{"compound": "Sn3PtS7Te", "space_group": "R3m, #160", "system": "niobium atom occupying a platinum lattice site (NbPt), 1 in 4", "method": "PBEsol+DMFT", "largest lasting moment of a d shell in the paramagnet [μB]": 0.641, "largest instantaneous moment of a d shell [μB]": 1.713}